* otherwise clean silicon (001)-(2×1) surface, reaction GeH3* → GeH2* + H* (decomposition of an adsorbed fragment; the group's H moves to a surface Si atom that is three or more bonds from its site, and its Ge atom bonds to a surface Si atom that is two bonds from its site) at the two atoms of one dimer (Si-GeH3 and Si-H), in-plane supercell area 2.36 nm²: r2SCAN+rVV10 (remark: the path was followed in a higher electronic state) ZPE correction to the reaction energy 0.01 eV
* W(110) bearing 8.0 terrace F per nm², etch step *WOF + *F → WOF2(g) (the W is an adatom, and takes F from the terrace), 1.13 nm² slab cell: r2SCAN+rVV10 (remark: a structure isn't fully relaxed; its electronic state is in doubt; other bonds change too; the open-shell product is less sure) ΔZPE for the step to the separated products -0.03 eV